DFT results

Q: What does DFT-PBE give for GaBAl6N8 (No. 8) (remark: doubtful: the cell and its end members may not have kept one structure)?
A: The energy of mixing ΔE_mix (reference states: GaAl3N4 and BAl3N4, both in space group Cm) is 11.51 meV atom⁻¹.